First-principles data

DFT-PBEsol run on Ba₄Rh₂AuZn (11-20) (P-6m2), 11.3 Å film finished: surface energy = 0.6 J/m²
DFT-HSE06 run on Ca₄IrZn (001) (C2/c), 5.5 Å film finished: calculated band gap = 0.0 eV
vdW-DF2 run on lapieite (CuNiSbS₃), (010) face, 11.1 Å film finished: ionization potential = 5.5 eV
DFT-HSE06 run on Ba₂ZnSi₃ (Fmmm), neutral vacancy on the Si sublattice (site 2 of 2), 24-atom cell, from the pure elements (remark: doubtful: it includes the strain energy of another functional's geometry) finished: defect formation energy = 2.0 eV
DFT-PBEsol run on Co₂Ni₂Cu, film, in (10-10) orientation,, about 8 Å thick (on the ordered crystal's own axes), with Pd for the outermost Ni finished: density of states within about 0.2 eV of the Fermi level = 1.014 states/eV per atom, spin polarisation near the Fermi level = -64.76 %, largest spin moment on one atom = 1.922 μB
DFT-r2SCAN run on Mg₄Au₃As (10-10) (R-3m), 6.7 Å film finished: work function = 4.0 eV
LAK run on Tl2O2ClBr (Pmm2), sheet, 1 layer (remark: doubtful) finished: ionization potential = 7.8 eV
DFT-r2SCAN run on ordered Hf₀.₅Ti₀.₅S₂, substitutional Ta on the Hf site in a sheet, 1 in 6 (remark: doubtful) finished: substitution energy = 1.8 eV
WC run on PdAu3Cu2In3 (P-62m), neutral Cu vacancy, 27-atom cell finished: density of states within about 0.4 eV of the Fermi level = 0.359 states/eV per atom
OFR2 run on cubic zinc telluride, substitutional Re on the Zn site, 1 in 16 (remark: doubtful: it includes the strain energy of another functional's geometry) finished: substitution energy = 4.6 eV
DFT-HSE06 run on UCo2Si2 (Fmmm) finished: density of states within about 0.4 eV of the Fermi level = 0.354 states/eV per atom, largest spin moment on one atom = 1.952 μB
DFT-PBEsol run on Hf₂Sn₂Ge₄SO₁₅ (Cm), far pair finished: interaction energy of the pair (negative for attraction) = -0.549 eV